1. rhombohedral perovskite LaAlO3, pair made of a La-site vacancy and an interstitial H atom, charge -2, C2 symmetry, local vibrational mode: the 2nd highest of 2, a bend or wag of H across its bond to O: r²SCAN isotope shift of the harmonic wavenumber (¹⁸O in place of ¹⁶O at an O 0.97 Å from the defect's H) -3.4 cm-1
2. zinc-blende InP (F-43m), N on P's site next to P on In's site, charge 0, C3v symmetry, local vibrational mode: the highest of 7 found about its light atoms, 2-fold degenerate: r²SCAN (remark: further local modes may be missing) isotope shift of the harmonic wavenumber (¹⁵N in place of ¹⁴N at the defect's N) -18.7 cm-1
3. cubic Sc2O3 (Ia-3), Al on Sc's site next to interstitial H, charge +1, C1 symmetry, local vibrational mode: the highest of 3, mainly a stretch of O-H: r²SCAN (remark: rough, as the stretch pulls hard on its neighbours) isotope shift of the harmonic wavenumber (D in place of the defect's H) -872.9 cm-1, harmonic H/D wavenumber ratio (D in place of the defect's H) 1.372, isotope shift of the harmonic wavenumber (¹⁸O in place of ¹⁶O at an O 0.99 Å from the defect's H) -10.7 cm-1
4. wurtzite GaN, pair made of a Fe-on-Ga substitution and a Li-on-Ga substitution, charge -2, Cs symmetry, local vibrational mode: the 9th highest of 9, in a phonon gap: r²SCAN (remark: its lab check passed, but had no case like this) isotope shift of the harmonic wavenumber (⁶Li in place of ⁷Li at the defect's Li) 10.0 cm-1, isotope shift of the harmonic wavenumber (¹⁵N in place of ¹⁴N at an N 2.03 Å from the defect's Li) -2.7 cm-1
5. cubic CaF2, pair made of a La-on-Ca substitution and an interstitial H atom, charge 0, C4v symmetry, local vibrational mode: the highest of 2, mainly a stretch of La-H: r²SCAN isotope shift of the harmonic wavenumber (D in place of the defect's H) -311.9 cm-1, harmonic H/D wavenumber ratio (D in place of the defect's H) 1.395
6. cubic In2O3, pair made of a Si-on-In substitution and an O interstitial, charge +2, C1 symmetry, local vibrational mode: the 5th highest of 5, in a phonon gap: r²SCAN (remark: its lab check passed, but had no case like this; may lie within the host's longitudinal optical band) isotope shift of the harmonic wavenumber (¹⁸O in place of ¹⁶O at the defect's O) -1.1 cm-1, isotope shift of the harmonic wavenumber (³⁰Si in place of ²⁸Si at the defect's Si) -0.8 cm-1
7. zircon-type HfSiO4, pair made of a B-on-Si substitution and a Ti-on-Hf substitution, charge -1, C2v symmetry, local vibrational mode: the 3rd highest of 4, in a phonon gap: r²SCAN (remark: its lab check passed, but had no case like this) isotope shift of the harmonic wavenumber (¹⁰B in place of ¹¹B at the defect's B) 24.3 cm-1
8. zinc-blende AlAs, pair made of a C-on-As substitution and an interstitial H atom, charge -2, C2v symmetry, local vibrational mode: the 14th highest of 14, mostly of atoms other than the defect's H and C, in a phonon gap: r²SCAN (remark: its lab check passed, but had no case like this) isotope shift of the harmonic wavenumber (¹³C in place of ¹²C at the defect's C) -0.6 cm-1
9. 2H-WSe2 (P63/mmc, hexagonal), pair made of an O-on-Se substitution and an interstitial H atom, 2H polytype, at the measured lattice, charge 0, C3v symmetry, local vibrational mode: the 4th highest of 4, 2-fold degenerate: r²SCAN (remark: a nearby empty level may soften the modes too much) isotope shift of the harmonic wavenumber (D in place of the defect's H) -28.8 cm-1, harmonic H/D wavenumber ratio (D in place of the defect's H) 1.088, isotope shift of the harmonic wavenumber (¹⁸O in place of ¹⁶O at the defect's O) -15.9 cm-1
10. 2H-MoS2 (P63/mmc, hexagonal), pair made of a S-site vacancy and an interstitial H atom, 2H polytype, at the measured lattice, charge +1, C3v symmetry, local vibrational mode: the 2nd highest of 2, 2-fold degenerate: r²SCAN isotope shift of the harmonic wavenumber (D in place of the defect's H) -224.3 cm-1, harmonic H/D wavenumber ratio (D in place of the defect's H) 1.405
11. zinc-blende GaAs (F-43m), N on As's site next to Se on As's site, charge +1, Cs symmetry, local vibrational mode: the 3rd highest of 3: r²SCAN isotope shift of the harmonic wavenumber (¹⁵N in place of ¹⁴N at the defect's N) -13.7 cm-1
12. zinc-blende SiC, pair made of a B-on-C substitution and a B-on-Si substitution, 3C polytype, charge 0, C3v symmetry, local vibrational mode: the only one, mostly of atoms other than the defect's B and B, 2-fold degenerate, in a phonon gap: r²SCAN (remark: its lab check passed, but had no case like this) isotope shift of the harmonic wavenumber (¹⁰B in place of ¹¹B at both of the defect's B) 2.5 cm-1